Simulation summary

[r2SCAN0] L12 LaPd3 in Pm-3m: ΔEf = -1.03 eV per atom
[DFT-PBE] ulexite (NaCaB5O6(OH)6·5H2O): calculated band gap = 5.11 eV
[r2SCANh] Zn3As2 in P42/nmc: unit cell dimension a = 8.325 Å, cell parameter along the c axis = 11.709 Å [observed: a = 8.32, c = 11.76 Å (Zn3P2 type)]
[QSGW] Zn2P2S6 in C2/m, lattice parameters and atomic positions from r2SCAN+rVV10: calculated direct band gap = 4.41 eV